compound & symmetry & functional & remark & result \\
\hline
ordered ZnSe$_{0.2}$Te$_{0.8}$ & I$\bar{4}$, no. 82 & PBEsol & - & hole mass (harmonic mean over directions) 0.190 m_e; shear modulus (Hill average) 24.97 GPa; Young's modulus (Hill average) 64.72 GPa; elastic constant C11 80.66 GPa; elastic constant C12 35.81 GPa \\
CuHg$_{2}$AlS$_{4}$ & I$\bar{4}$, no. 82 & r²SCAN & - & hole mass (harmonic mean over directions) 0.300 m_e \\
LiZn$_{2}$GaO$_{4}$ & I$\bar{4}$2m, no. 121 & PBEsol & - & hole mass (harmonic mean over directions) 0.773 m_e; shear modulus (Hill average) 42.43 GPa; Young's modulus (Hill average) 113.4 GPa; elastic constant C11 140.2 GPa; elastic constant C12 96.12 GPa \\
ScGa$_{3}$InN$_{5}$ & Imm2, no. 44 & r²SCAN & - & hole mass (harmonic mean over directions) 0.525 m_e; highest zone-centre vibration of the computed cell 667.4 cm⁻¹ \\
FrAg$_{3}$S$_{2}$ & P$\bar{3}$m1, no. 164 & TM & doubtful: it relaxed to a cell whose proportions differ from the given one's by over 8% & hole mass (harmonic mean over directions) 0.566 m_e \\
CsKPb2O3 & C2 & r²SCAN & - & hole mass (harmonic mean over directions) 0.395 m_e; highest zone-centre vibration of the computed cell 587.5 cm⁻¹; energy of mixing from K2Pb2O3 and Cs2Pb2O3 in the I213 structure 17.28 meV/atom \\
CsTlCu$_{2}$Cl$_{4}$ & I222, no. 23 & r2SCAN+SOC & - & hole mass (harmonic mean over directions) 2.202 m_e \\
Cd$_{2}$SrWO$_{6}$ & C2/m, no. 12 & r²SCAN & - & hole mass (harmonic mean over directions) 2.174 m_e \\
Li2MgZnAs2 & P-4m2 & mBJ & - & hole mass (harmonic mean over directions) 0.308 m_e \\
CsClF & I4/mmm, no. 139 & r²SCAN & doubtful & hole mass (harmonic mean over directions) 5.152 m_e \\
NbVO$_{5}$ & Ama2, no. 40 & HSE03 & doubtful & hole mass (harmonic mean over directions) 3.028 m_e \\
Cd$_{4}$MgS$_{4}$Se & R3m, no. 160 & PBEsol & - & hole mass (harmonic mean over directions) 0.349 m_e; shear modulus (Hill average) 17.16 GPa; Young's modulus (Hill average) 46.88 GPa; elastic constant C11 86.94 GPa; elastic constant C12 46.62 GPa \\
CaGa$_{2}$As$_{2}$O$_{7}$ & R32, no. 155 & r²SCAN & doubtful & hole mass (harmonic mean over directions) 3.145 m_e \\
AlGeP & P3m1 & LAK & - & hole mass (harmonic mean over directions) 0.206 m_e \\
RbZnGaBr$_{6}$ & P312, no. 149 & HSE06 & doubtful & hole mass (harmonic mean over directions) 1.363 m_e \\
In$_{2}$Al$_{3}$As$_{3}$P$_{2}$ & R3m, no. 160 & LDA & - & hole mass (harmonic mean over directions) 0.190 m_e \\
Ba2YSbO6 & R-3 & r²SCAN & doubtful & hole mass (harmonic mean over directions) 1.382 m_e \\
Mg$_{2}$SiGeN$_{4}$ & Pc, no. 7 & LMBJ & - & hole mass (harmonic mean over directions) 1.998 m_e \\
K$_{2}$Sb$_{2}$STe$_{2}$Se & P1, no. 1 & MS-B86bl & doubtful & hole mass (harmonic mean over directions) 2.585 m_e \\
Cu$_{2}$HgCl$_{2}$Br$_{2}$ & C2, no. 5 & MVS & - & hole mass (harmonic mean over directions) 1.648 m_e \\
YSc$_{2}$GaN$_{4}$ & Pmmm, no. 47 & r²SCAN & - & hole mass (harmonic mean over directions) 0.410 m_e \\
BeCd$_{3}$O$_{4}$ & I$\bar{4}$2m, no. 121 & PBEsol & doubtful & hole mass (harmonic mean over directions) 1.506 m_e \\
HgScOSe & C2/m, no. 12 & TM & - & hole mass (harmonic mean over directions) 0.633 m_e \\
Cs$_{2}$ZnCl$_{4}$ & I4/mmm, no. 139 & PBEsol & - & hole mass (harmonic mean over directions) 1.061 m_e; shear modulus (Hill average) 8.13 GPa; Young's modulus (Hill average) 21.37 GPa; elastic constant C11 33.71 GPa; elastic constant C12 9.74 GPa \\
Hg2SiS4 & I-42m & PBEsol & - & hole mass (harmonic mean over directions) 0.880 m_e; shear modulus (Hill average) 14.82 GPa; Young's modulus (Hill average) 39.00 GPa; elastic constant C11 46.23 GPa; elastic constant C12 24.46 GPa \\
CsInRuH$_{6}$ & P312, no. 149 & HSE06 & doubtful & hole mass (harmonic mean over directions) 3.760 m_e \\
B5PAs3Sb & R3m & r2SCAN+D3(BJ)-ATM & - & hole mass (harmonic mean over directions) 0.277 m_e \\
MgZnCdSSe$_{2}$ & Cc, no. 9 & SOGGA11 & - & hole mass (harmonic mean over directions) 0.508 m_e; highest zone-centre vibration of the computed cell 314.3 cm⁻¹ \\
Ac$_{2}$AlInTe$_{4}$ & Pm, no. 6 & LDA & - & hole mass (harmonic mean over directions) 0.254 m_e; energy of mixing from AcAlTe2 and AcInTe2 in the P21/m structure 7.609 meV/atom \\
Ag$_2$BeGeS$_4$ & I-42m & LDA & - & hole mass (harmonic mean over directions) 0.300 m_e; shear modulus (Hill average) 28.33 GPa; Young's modulus (Hill average) 76.22 GPa; elastic constant C11 95.44 GPa; elastic constant C12 67.84 GPa \\
SbScF6 & R-3 & r²SCAN & - & hole mass (harmonic mean over directions) 1.070 m_e \\
CaScLiS3 & C2/m & PBEsol & - & hole mass (harmonic mean over directions) 0.584 m_e; shear modulus (Hill average) 41.07 GPa; Young's modulus (Hill average) 102.2 GPa; Poisson's ratio (Hill average) 0.244; longitudinal speed of sound in a polycrystal 6.618 km/s \\